Calculated properties

| formula | space group | method | volume [Å³/atom] |
|---|---|---|---|
| CuPdPtS3 | Imm2 | DFT (r2SCAN) | 18.3 |